Q: What does HSE06 hybrid DFT give for NiV2O6 (Cmmm)?
A: The calculated band gap E$_g$ is 1.35 eV.